Computed values

We ran r²SCAN ΔSCF on r²SCAN+rVV10 geometries on a Cl atom (in Cl4Mo; bonded to Mo, and to 2 Cu of the surface; one of 2 alike) of the adsorbed product of the step MoCl5 → MoCl4* + Cl* on bare (110)-oriented copper surface (adsorbed at an areal density of 0.93/nm²) (remark: not checked against measurements; the product may have lower forms) and found that its ΔBE(Cl 2p3/2) vs. Cl bonded to H in HCl(g) (adsorbate-free surface work function Φ added) is -4.08 eV, its Cl 2p3/2 BE shift, initial-state part (adsorbate-free surface WF added, reference: Cl bonded to H in gas-phase HCl) is 0.04 eV and its electronic relaxation part of the work-function-corrected chlorine 2p3/2 XPS shift vs. Cl attached to H in HCl vapour (Φ of the adsorbate-free surface added) is -4.12 eV.

We ran HSE06 ΔSCF on r²SCAN+rVV10 geometries on a Cl atom (bonded to Si of the surface) of reacted SiCl4 (split into Cl3Si (on C and Si) and Cl (on Si)) on clean 4H-SiC (11-20) (adsorbed at an areal density of 0.93/nm²) (remark: not checked against measurements; other products may be lower) and found that its E<sub>B</sub>(Cl 2p3/2) − E<sub>B</sub>(Cl 2p3/2, Cl bonded to Si in SiCl<sub>4</sub> gas) is -2.55 eV.

We ran PBEsol ΔSCF on r²SCAN+rVV10 geometries on a Cl atom (bonded to 3 Pt of the surface) of reacted Si2Cl6 (split into Cl3Si (on Pt), Cl2Si (on Pt) and Cl (on Pt)) on bare (111)-oriented platinum surface (adsorbed at an areal density of 0.94/nm²) (remark: not checked against measurements; other products may be lower) and found that its ΔBE(Cl 2p3/2) vs. Cl bonded to Si in Si<sub>2</sub>Cl<sub>6</sub>(g) (adsorbate-free surface work function Φ added) is -2.11 eV.

We ran r²SCAN ΔSCF on r²SCAN+rVV10 geometries on a Cl atom (bonded to Mo) of intact adsorbed MoOCl4 on bare, unpassivated (100) TiN (adsorbed at an areal density of 0.86/nm²) (remark: not checked against measurements; partly dissociated, with a bond stretched by over 18%; may be in another magnetic state; a charge-transfer final state, so the main line may lie higher; may include a change of magnetic state) and found that its ΔBE(Cl 2p3/2) vs. Cl bonded to Mo in MoOCl<sub>4</sub>(g) (adsorbate-free surface work function Φ added) is -6.25 eV and its electronic relaxation part of the work-function-corrected chlorine 2p3/2 XPS shift vs. Cl attached to Mo in MoOCl<sub>4</sub> vapour (Φ of the adsorbate-free surface added) is -2.45 eV.

We ran PBEsol ΔSCF on r²SCAN+rVV10 geometries on a Cl atom (in Cl3Zr; bonded to Zr, and to Al of the surface) of reacted ZrCl4 (split into Cl3Zr (on Al and O) and Cl (on Al)) on clean amorphous Al<sub>2</sub>O<sub>3</sub> (adsorbed at an areal density of 0.90/nm²) (remark: not checked against measurements; one small patch, and a learned potential made the glass; other products may be lower) and found that its E<sub>B</sub>(Cl 2p3/2) − E<sub>B</sub>(Cl 2p3/2, Cl bonded to Zr in ZrCl<sub>4</sub> gas) is -0.01 eV.

When a Cl atom (bonded to 3 Ta of the surface; one of 3 alike) of reacted SiCl4 (split into ClSi (on Ta) and 3 × Cl (on Ta)) on bare (110)-oriented tantalum surface (adsorbed at an areal density of 0.81/nm²) is calculated with RPBE ΔSCF on r²SCAN+rVV10 geometries (remark: not checked against measurements; other products may be lower), the ΔBE(Cl 2p3/2) vs. Cl bonded to Si in SiCl<sub>4</sub>(g) (adsorbate-free surface work function Φ added) is -2.27 eV.

When a Cl atom (in Cl3Ti; bonded to Ti; Cl-Ti 2.21 Å) of the adsorbed product of the step TiCl4 → TiCl3* + Cl* on bare, unpassivated (100) MgO (adsorbed at an areal density of 0.71/nm²) is calculated with HSE06 ΔSCF on r²SCAN+rVV10 geometries (remark: not checked against measurements; the product may have lower forms), the E<sub>B</sub>(Cl 2p3/2) − E<sub>B</sub>(Cl 2p3/2, Cl bonded to Ti in TiCl<sub>4</sub> gas) is -2.75 eV.

When a Cl atom (in Cl3Hf; bonded to Hf; accepting an H bond from O) of reacted HfCl4 (split into Cl3Hf (on O and Y) and Cl (on Y)) on bixbyite (Ia-3) Y<sub>2</sub>O<sub>3</sub> with a hydroxylated (111) face carrying bridging OH at an areal density of 3.1 nm⁻² (adsorbed at an areal density of 0.52/nm²) is calculated with HSE06 ΔSCF on r²SCAN+rVV10 geometries (remark: not checked against measurements; other products may be lower), the E<sub>B</sub>(Cl 2p3/2) − E<sub>B</sub>(Cl 2p3/2, Cl bonded to Hf in HfCl<sub>4</sub> gas) is -3.95 eV.

When a Cl atom (in Cl3MoO; bonded to Mo, and to 2 Rh of the surface) of the adsorbed product of the step MoOCl4 → MoOCl3* + Cl* on bare Rh(111) (coverage 1.01 per nm²) is calculated with PBEsol ΔSCF on r²SCAN+rVV10 geometries (remark: not checked against measurements; the product may have lower forms), the ΔBE(Cl 2p3/2) vs. Cl bonded to Mo in MoOCl<sub>4</sub>(g) (adsorbate-free surface work function Φ added) is -1.84 eV.

When a Cl atom (bonded to Ga of the surface) of reacted SiCl4 (split into Cl3Si (on As) and Cl (on Ga)) on bare, unpassivated (110) In<sub>0.5</sub>Ga<sub>0.5</sub>As (adsorbed at an areal density of 0.69/nm²) is calculated with PBEsol ΔSCF on r²SCAN+rVV10 geometries (remark: not checked against measurements; the alloy is an ordered stand-in; other products may be lower), the E<sub>B</sub>(Cl 2p3/2) − E<sub>B</sub>(Cl 2p3/2, Cl bonded to Si in SiCl<sub>4</sub> gas) is -3.90 eV.

When a Cl atom (bonded to Ta; one of 5 alike) of intact adsorbed TaCl5 on Si(100)-2×1 surface saturated with H–Si–Si–OH dimers, all oriented the same way within a row (adsorbed at an areal density of 0.85/nm²) is calculated with r²SCAN ΔSCF on r²SCAN+rVV10 geometries (remark: not checked against measurements; the surface is metastable, as it has a lower form), the Cl 2p3/2 chemical shift referenced to gas-phase TaCl<sub>5</sub>, mean of 5 Cl bonded to Ta is -2.53 eV, the initial-state Cl 2p3/2 core-level shift vs. Cl bonded to Ta in gas-phase TaCl<sub>5</sub>, averaged over 5 such atoms is -1.06 eV and the CLS_FS of Cl 2p3/2 with respect to Cl bonded to Ta in gaseous TaCl<sub>5</sub>, a mean over 5 such atoms is -1.47 eV.

When a Cl atom (bonded to 2 In of the surface) of reacted ZrCl4 (split into Cl3Zr (on In and O) and Cl (on In)) on bixbyite In<sub>2</sub>O<sub>3</sub> exposing an adsorbate-free (111) plane (adsorbed at an areal density of 0.56/nm²) is calculated with PBEsol ΔSCF on r²SCAN+rVV10 geometries (remark: not checked against measurements; other products may be lower), the E<sub>B</sub>(Cl 2p3/2) − E<sub>B</sub>(Cl 2p3/2, Cl bonded to Zr in ZrCl<sub>4</sub> gas) is -2.64 eV.

We ran HSE06 ΔSCF on r²SCAN+rVV10 geometries on a Cl atom (in ClF, which has no bond to the surface; bonded to F) of reacted ClF3 (split into ClF (with no bond to the surface) and 2 × F (on Ge)) on Ge(100)-2×1 surface saturated with H–Ge–Ge–OH dimers, all oriented the same way within a row (adsorbed at an areal density of 0.78/nm²) (remark: not checked against measurements; other products may be lower; less sure, as electrons probably drifted into a level that the hole pulls down; a charge-transfer final state, so the main line may lie higher) and found that its Cl 2p3/2 BE shift from Cl with 3 bonded F neighbors in ClF<sub>3</sub> vapor is -8.34 eV.

When a Cl atom (bonded to Si, and to W of the surface; one of 4 alike) of intact adsorbed Si2Cl6 on bare W(110) (coverage 0.88 per nm²) is calculated with r²SCAN ΔSCF on r²SCAN+rVV10 geometries (remark: not checked against measurements; at best metastable, as a reacted form is lower), the ΔBE(Cl 2p3/2) vs. Cl bonded to Si in Si<sub>2</sub>Cl<sub>6</sub>(g) (adsorbate-free surface work function Φ added) is -1.01 eV, the Cl 2p3/2 BE shift, initial-state part (adsorbate-free surface WF added, reference: Cl bonded to Si in gas-phase Si<sub>2</sub>Cl<sub>6</sub>) is 1.63 eV and the electronic relaxation part of the work-function-corrected chlorine 2p3/2 XPS shift vs. Cl attached to Si in Si<sub>2</sub>Cl<sub>6</sub> vapour (Φ of the adsorbate-free surface added) is -2.64 eV.